Calculated properties

AlSO5H in C2/c was studied in HSE06, where its calculated electronic band gap equals 8.11 eV.
Within r2SCAN+rVV10, Sc5Se8 (scandium selenide) in C2/m is found to have an absorption cross section per unit volume of a small sphere in water from 400 to 700 nm of 6.8 μm²/μm³ and an absorption cross section per unit volume of a small sphere in water from 700 to 1350 nm of 5.9 μm²/μm³.
intermetallic Hf2ZnAl3 in P6_3/mmc was studied in r2SCAN, where its real permittivity ε′ at 633 nm equals 3.7 and its imaginary permittivity ε″ at 633 nm equals 24.
Within r2SCAN, TlScIn2F6 (thallium scandium indium fluoride) in R-3 is found to have a calculated electronic band gap of 3.13 eV.
CsSc2Br6 (cesium scandium bromide) in C2/m was studied in r2SCAN+rVV10, where its magnetization M equals 0.00 μB per atom.
Gd5Ge3C in P6_3/mcm was studied in r2SCAN, where its minimum Gd–C interatomic distance equals 2.50 angstrom and its minimum Gd–Ge interatomic distance equals 3.07 angstrom.
Within r2SCAN+rVV10, SiAsCl in R3m is found to have a conduction-band effective mass of 0.33 mₑ.
Within r2SCAN, ZnRb2Ge2O6 in C222_1 is found to have an electron density-of-states effective mass of 0.40 mₑ, a conduction band effective density of states Nc at 300 K of 6.4e+18 cm⁻³, a CB1–CB2 separation of 1.38 eV, a mh* of 5.8 mₑ, a hole density-of-states effective mass of 5.3 mₑ and a 300 K effective density of valence-band states NV of 3e+20 cm⁻³.
Hf4VZn3 in P4/mmm was studied in r2SCAN, where its bulk modulus B equals 125 GPa.
intermetallic Au2InBi in R-3m was studied in r2SCAN, where its heat of formation equals -0.08 eV/atom.
intermetallic HfCoSn in F-43m was studied in r2SCAN, where its calculated electronic band gap equals 0.00 eV.
Within r2SCAN+U+rVV10, Rb2CrSnBr6 (rubidium chromium tin bromide) in I4/mmm is found to have a minimum Cr–Br interatomic distance of 2.55 angstrom, a minimum Sn–Br interatomic distance of 2.87 angstrom and a minimum Rb–Br interatomic distance of 3.88 angstrom.